Computed values

Cu (110), bare, reaction SiMe3(NMe2) → SiMe3* + NMe2* (SiMe3(NMe2) = (dimethylamino)trimethylsilane), supercell area 1.08 nm², p_gas = 10 Pa
functional: transition-state theory on r2SCAN+rVV10
remark: this method missed its lab check on sticking probabilities; a lower path may exist; with estimated vibrations
lg(A/s⁻¹) for the forward reaction of the adsorbed reactant, T = 250 °C: 12.0
log10 of the forward rate constant from the adsorbed state (s⁻¹) at 250 °C: -1.6

a-Al₂O₃ with a surface OH coverage of 7.2 per nm², reaction O-H* + Mo(MeCp)(CO)2(NO) → O-Mo(CO)2(NO)* + MeCpH (Mo(MeCp)(CO)2(NO) = dicarbonyl(methylcyclopentadienyl)(nitrosyl)molybdenum) at a full inhibitor layer of aniline (bound by aniline + OH* → C6H6N* + H2O; 4.5 per nm²), less one molecule per cell,, supercell area 1.11 nm², p_gas = 10 Pa
functional: transition-state theory on r2SCAN+rVV10
remark: not checked against measurements; from a constrained structure, not a true saddle; one patch of a glass that a learned potential made; the slab has a lower form; with estimated vibrations
lg(A/s⁻¹) for the forward reaction of the adsorbed reactant, T = 250 °C: 11.7
log10 of the forward rate constant from the adsorbed state (s⁻¹) at 250 °C: -33.5

a-Si₃N₄ with an areal density of 4.3 per nm² for NH₂ and 4.3 per nm² for NH, reaction Ru(dmbd)(CO)3 → RuC9H10O3(NH2)* (in which the surface's Si-N bond parts, with what it took from the surface in brackets; Ru(dmbd)(CO)3 = tricarbonyl(2,3-dimethylbutadiene)ruthenium) at a full inhibitor layer of butanal (bound by butanal → C4H8O*; 0.9 per nm²), supercell area 1.16 nm², p_gas = 10 Pa
functional: transition-state theory on r2SCAN+rVV10
remark: not checked against measurements; its edge-sharing tetrahedra may be unusually reactive; one patch of a glass that a learned potential made; the slab has a lower form; with estimated vibrations
lg(A/s⁻¹) for the forward reaction of the adsorbed reactant, T = 250 °C: 11.3
log10 of the forward rate constant from the adsorbed state (s⁻¹) at 250 °C: -1.8

a-SiO₂ with a surface OH coverage of 4.1 per nm², reaction MoCl5 → MoCl4* + Cl*, supercell area 1.45 nm², p_gas = 10 Pa
functional: transition-state theory on r2SCAN+rVV10
remark: this method missed its lab check on sticking probabilities; one patch of a glass that a learned potential made; the slab has a lower form; with estimated vibrations
lg(A/s⁻¹) for the forward reaction of the adsorbed reactant, T = 250 °C: 13.2
log10 of the forward rate constant from the adsorbed state (s⁻¹) at 250 °C: -15.9

W (110), bare, reaction HfCp(NMe2)3 → C11H22HfN3* + H* (by C-H scission; HfCp(NMe2)3 = (cyclopentadienyl)tris(dimethylamido)hafnium) at a full inhibitor layer of pyrrole (bound by pyrrole → C4H4N* + ½ H2; 4.7 per nm²), less one molecule per cell,, supercell area 1.48 nm², p_gas = 10 Pa
functional: transition-state theory on r2SCAN+rVV10
remark: not checked against measurements; with estimated vibrations
lg(A/s⁻¹) for the forward reaction of the adsorbed reactant, T = 250 °C: 8.2
log10 of the forward rate constant from the adsorbed state (s⁻¹) at 250 °C: 0.9

Ru (0001), bare, reaction Si(nPr)(OMe)3 → Si(nPr)(OMe)2* + OMe* (Si(nPr)(OMe)3 = trimethoxy(propyl)silane), supercell area 1.01 nm², p_gas = 10 Pa
functional: transition-state theory on r2SCAN+rVV10
remark: this method missed its lab check on sticking probabilities
lg(A/s⁻¹) for the forward reaction of the adsorbed reactant, T = 250 °C: 11.0
log10 of the forward rate constant from the adsorbed state (s⁻¹) at 250 °C: 10.4

a-HfO₂ with a surface OH coverage of 6.7 per nm², reaction O-H* + Hf(NMe2)4 → O-Hf(NMe2)3* + HNMe2 (Hf(NMe2)4 = tetrakis(dimethylamido)hafnium) at a full inhibitor layer of chlorotrimethylsilane (bound by SiMe3Cl + H* → SiC3H9* + HCl; 2.5 per nm²), less one molecule per cell,, supercell area 1.19 nm², p_gas = 10 Pa
functional: transition-state theory on r2SCAN+rVV10
remark: not checked against measurements; from a constrained structure, not a true saddle; one patch of a glass that a learned potential made; with estimated vibrations
lg(A/s⁻¹) for the forward reaction of the adsorbed reactant, T = 250 °C: 9.9
log10 of the forward rate constant from the adsorbed state (s⁻¹) at 250 °C: 11.3
log10(k_−1/s⁻¹) for the reverse step at 250 °C: 11.4
log10 of the reaction probability at 250 °C: 0.0

amorphous Si₂N₂O surface terminated with 1.7 NH₂, 3.4 OH and 3.4 NH groups per nm², reaction N-H* + Hf(NMe2)4 → N-Hf(NMe2)3* + HNMe2 (Hf(NMe2)4 = tetrakis(dimethylamido)hafnium), supercell area 1.18 nm², p_gas = 10 Pa
functional: transition-state theory on r2SCAN+rVV10
remark: this method missed its lab check on sticking probabilities; crowded by its periodic images; its edge-sharing tetrahedra may be unusually reactive; one patch of a glass that a learned potential made; the adsorbed molecule has a nearly broken bond; the saddle may be that of another motion; the slab has a lower form; with estimated vibrations
lg(A/s⁻¹) for the forward reaction of the adsorbed reactant, T = 250 °C: 11.3
log10 of the forward rate constant from the adsorbed state (s⁻¹) at 250 °C: 6.4